First-principles data

[rigid-ion Morse (force field)] ZnSnO3 (R3c, #161), (0001)-plane biaxial strain: +1%: cell volume per atom = 11 Å³ per atom
[PET-OMAD-S (machine-learned potential)] Pb5C4Ge (R3m, #160): cell volume per atom = 21 Å³ per atom
[GFN1-xTB (tight binding)] B4NP3 (R3m, #160): cell volume per atom = 10 Å³ per atom
[MACE-MPA-0 (machine-learned potential)] Co8Si3Ge (Pm, #6): cell volume per atom = 11 Å³ per atom